Calculated properties

1. melt-quenched amorphous Ta₂O₅–TiO₂ (63.9 mol% Ta₂O₅, 36.1 mol% TiO₂): r²SCAN+rVV10 (remark: a learned potential made the glass) mass density 6.853 g/cc, elastic modulus 100.070 GPa, average cation coordination number 5.610, average nearest-neighbor bond length 1.952 Å, energy of formation ΔE_f -3.076 eV/atom
2. melt-quenched amorphous Ge₃₄Te₃₀S₃₆ (at.%): r²SCAN+rVV10 (remark: a learned potential made the glass) mass density 4.155 g/cc, elastic modulus 21.033 GPa, CN_avg 2.713, average nearest-neighbor bond length 2.435 Å, energy of formation ΔE_f -0.128 eV/atom
3. melt-quenched amorphous ZnO–Ga₂O₃–SnO₂–WO₃ (56.5 mol% ZnO, 13 mol% Ga₂O₃, 16.9 mol% SnO₂, 13.6 mol% WO₃): r²SCAN+rVV10 (remark: a learned potential made the glass) mass density 6.03 g/cc
4. melt-quenched amorphous SnO₂–In₂O₃–WO₃ (72.2 mol% SnO₂, 11.1 mol% In₂O₃, 16.7 mol% WO₃): r²SCAN+rVV10 (remark: a learned potential made the glass) mass density 6.58 g/cc